Computed values

compound, system, method, remark, isotropic Sn-119 hyperfine coupling of the atom with the most spin (charge state +1) [MHz]
Sn on Ga's site with added H near the interface of amorphous HfO2 on amorphous InGa3Zn2O8, 1.2 Å into the amorphous InGa3Zn2O8 from interface 1, HSE06 hybrid DFT, one site in one model; this method missed its lab check, -14548.3